Simulation summary

## monoclinic Cu<sub>2</sub>CdSnS<sub>2</sub>Se<sub>2</sub> (C2)
r2SCAN results
remark: doubtful: the gap is so narrow that the bands may be crossed or inverted
calculated smallest valence-to-conduction band gap at the same k-point: 0.123 eV

## BiSb3Nb4O16 (P1)
HSE06 results
remark: doubtful: the cell isn't fully relaxed
calculated smallest valence-to-conduction band gap at the same k-point: 3.595 eV

## tetragonal CuIn<sub>4</sub>AlTe<sub>8</sub> (P-42m)
HISS results
calculated smallest valence-to-conduction band gap at the same k-point: 1.436 eV

## orthorhombic In<sub>2</sub>S<sub>3</sub> (indium(III) sulfide) (Imm2), -1% strain applied along the [100] axis
HSE06 results
calculated smallest valence-to-conduction band gap at the same k-point: 1.953 eV
observed: unstrained In2S3 (β, I41/amd): smallest direct gap 2.03 eV (300 K, optical)